Formula, Symmetry, Theory, Remark, Average volume per atom [Å³/atom]
CaPb2Te3, P-3m1, HSE, -, 34
RuPt, "P4/mmm, No. 123", r2SCAN-L, -, 15
GeSi₂N₄, "P2₁/m, No. 11", GFN1-xTB (tight binding), -, 12
FeAlO₄, "I4₁md, No. 109", PET-OMat-S (machine-learned potential), not the ground state, 10
Sc₂Zr₃N₄, "P3̄m1, No. 164", r2SCAN+D3(BJ)-ATM, -, 13
K₂HgTe₂, "C2/m, No. 12", GGA-PBEsol, -, 42
Sn₄Cd₂Te₃S₃, "Amm2, No. 38", PET-OMat-S (machine-learned potential), -, 28
La₈Pt₂Se₂Te₃S, "C2/m, No. 12", r²SCAN, -, 31
Fe₂NiTe₂, "Ibam, No. 72", rVV10, -, 20
YSc5Ni2Zn4, C2/m, r²SCAN, -, 18
Sr2SnTe3, C2/c, r²SCAN, -, 37
Cs₂TeCl₄I₂, "I4/mmm, No. 139", r2SCAN+D3(BJ)-ATM, -, 37
Ag₂SiSTe₂, "Cmc2₁, No. 36", GGA-PBEsol, -, 26
LaY₂In₃, "P4/mmm, No. 123", GGA-PBEsol, -, 27
Cu₂Sn₃, "R3̄c, No. 167", GGA-PBEsol, -, 21
Sr₂HfSnO₆, "I4/m, No. 87", GGA-PBEsol, -, 13
Ti₄Rh₈NiPd₃, "I4/mmm, No. 139", PET-OMat-S (machine-learned potential), -, 14
Zr2N2Te, Cmcm, GGA-PBEsol, -, 16
Al₂GeTe, "I4̄2d, No. 122", GGA-PBEsol, -, 27
Mg3Zn2In, P4/mmm, PET-OMat-S (machine-learned potential), -, 20
Si₄TeS₇, "P1, No. 1", r2SCAN+D3(BJ), -, 26
Y4Co2InGa3, Cm, PET-OMat-S (machine-learned potential), -, 21
Ca₂CuAgCoO₂S₂, "I4̄m2, No. 119", MACE-MPA-0 (machine-learned potential), doubtful: it relaxed to a cell whose proportions differ from the given one's by over 8%, 15
TiCrAlC, P-6m2, r2SCAN+rVV10, -, 12